C5FeSe5 (C2/c) (-1% isotropic strain within the (100) plane) was studied in rVV10, where its volume per atom equals 24.2 Å³/atom.